Simulation summary

Compound, Functional, Work of separation [J/m²], Shortest distance across [Å], Contact potential [eV]
α-Al (111)/cubic LiZn (111) junction, r2SCAN+rVV10, 1.27, 2.56, 1.15